Simulation summary

PET-OMat-S (machine-learned potential) gives a two-dimensional crystal of ZrSnS<sub>2</sub>Se<sub>2</sub> (P2/m, no. 10) (1 ML) (remark: doubtful: it includes the strain energy of another functional's geometry) a ΔH<sub>f</sub> of -0.9 eV/atom.
GGA-PBEsol predicts that the (001) facet of tantalum(V) nitride (Ta<sub>3</sub>N<sub>5</sub>) (Cmcm, no. 63) (15.4 Å thick layer) has a surface energy σ of 1.9 J/m².
GGA-PBE gives a substitutional tin impurity at the aluminum site in ordered Al<sub>0.5</sub>Ga<sub>0.5</sub>H<sub>3</sub> (Imma, no. 74) (1-in-4 replacement) a unit cell dimension a of 6.729 angstrom, a lattice parameter b of 6.664 angstrom, a c lattice constant of 9.491 angstrom, an average bond length at the dopant site (6 nearest neighbors) of 1.895 angstrom and a change in cell volume per atom of 7.463 %.
PW91 predicts that the Co-Al compound Co<sub>3</sub>Al<sub>4</sub> (C2/m, no. 12) has a calculated bandgap energy of 0.0 eV.
SCAN gives beta-tin-type indium antimonide (I-4m2, no. 119) (with -1% equibiaxial strain applied parallel to (001)) a DOS within ~0.4 eV of E<sub>F</sub> of 0.388 states/eV per atom.
GGA-PBEsol gives the (001) facet of PtSnS (platinum tin sulfide) (P2<sub>1</sub>3, no. 198) (6.1 Å thick layer) an electron affinity of 4.6 eV.
RPBE gives the (100) Al<sub>3</sub>As<sub>2</sub>Bi surface (I-4m2, no. 119) (6.2 Å thick layer) a WF of 4.3 eV.
GGA-PBEsol predicts that the (100) marcasite-type ruthenium diarsenide surface (Pnnm, no. 58) (10.9 Å thick layer) has a mean nearest-neighbour distance of 2.394 angstrom, a height difference between the highest and lowest nuclei in the film of 9.997 angstrom and a minimum nearest-neighbour distance of 2.354 angstrom.
GGA-PBEsol predicts that neutral sulfur on the cobalt site in shandite Co<sub>3</sub>Sn<sub>2</sub>S<sub>2</sub> (28-atom supercell) has a displacement d<sub>max</sub> of the most displaced host atom of 0.553 angstrom.
GGA-PBEsol gives the (010) facet of Hf-Nb compound Hf<sub>2</sub>Nb<sub>3</sub> (Fmmm, no. 69) (7.4 Å thick layer) (remark: doubtful: it includes the strain energy of another functional's geometry) a surface energy σ of 2.0 J/m².
vdW-DF-cx gives a sheet of NbSSe (R3m) (1 layer) a DOS within ~0.2 eV of E<sub>F</sub> of 0.911 states/eV per atom.
LDA gives a (10-10) slab of palladium (Pd) (ca. 9 Å thick, outermost palladium exchanged for nickel) a WF of 5.2 eV.
MACE-MPA-0 (machine-learned potential) gives a neutral yttrium-site vacancy in Y-Ta-W compound YTaW<sub>4</sub> (F-43m, no. 216) (24-atom supercell, referenced to the pure elements) a formation energy of 4.1 eV.
revPBE gives the (11-20) surface of CuPt-ordered Ga2PAs (R3m) (5.9 Å film) an electron affinity of 4.6 eV.
LDA gives neutral aluminum on the antimony site (site 1 of 6) in GaAl<sub>5</sub>Sb<sub>6</sub> (gallium aluminum antimonide) (P3m1, no. 156) (48-atom supercell, referenced to the pure elements) (remark: doubtful) a formation energy of 2.2 eV.
r²SCAN gives the (110) surface of Y2PtZn (P4/mmm) (7.5 Å film) a WF of 3.4 eV.
MACE-MPA-0 (machine-learned potential) gives ordered CdHf<sub>0.5</sub>Zr<sub>0.5</sub>O<sub>3</sub> (R3, no. 146) a S-wave velocity of the polycrystalline material of 2.991 km/s and a θ<sub>D</sub>^el of 421.2 K.
Experiment gives SiC (F-43m) a longitudinal speed of sound of 11.2 km/s (cubic) and a Debye temperature of 1200 K (3C). Experiment gives SiC (phase not stated) a transverse speed of sound of 7220 m/s, or 7.22 km/s (ceramic, sintered, high density plate, ultrasound). GGA-PBEsol predicts that 3C-SiC (F-43m) has a polycrystalline longitudinal elastic wave velocity v<sub>l</sub> of 12.13 km/s, a S-wave velocity of the polycrystalline material of 7.692 km/s and a θ<sub>D</sub>^el of 1154 K.
PET-OMAD-S+D3(BJ) (machine-learned potential) gives ordered WS<sub>1.5</sub>Se<sub>0.5</sub> (Cm, no. 8) a mean atomic volume of 17 Å^3/atom.
GGA-PBEsol predicts that PtPdGeSi (Pmn21) (remark: doubtful: it includes the strain energy of another functional's geometry) has a ΔH<sub>f</sub> of -0.6 eV/atom.
GGA-PBEsol predicts that the (11-20) facet of vanadium carbide (VC) (P-6m2, no. 187) (9.8 Å thick layer) has a mean nearest-neighbour distance of 2.012 angstrom, a height difference between the highest and lowest nuclei in the film of 8.155 angstrom and a minimum nearest-neighbour distance of 1.888 angstrom.
MACE-MPA-0 (machine-learned potential) gives PtCuO<sub>2</sub> (platinum copper oxide) (Pmna, no. 53) a mean atomic volume of 12 Å^3/atom.
PET-OMAD-S (machine-learned potential) predicts that the (001) surface of SrAg2Hg (Cmcm) (11.3 Å film) has a surface energy σ of 0.7 J/m².
r²SCAN gives the (11-20) ordered Ba<sub>0.5</sub>Sr<sub>0.5</sub>O surface (R-3m, no. 166) (5.7 Å thick layer) an electron affinity of 1.3 eV.